compound	case	functional	remark	fraction of sites with stable charge state 0 [%]	fraction of sites with stable charge state +2 [%]
O-vacancy defect in an a-In-Zn-O film composition of In:Zn = 1:5 (atomic)	n = 24 electron-trap sites, EF = E_CBM	HISS	a learned potential made the glass; not checked against measurements	50	50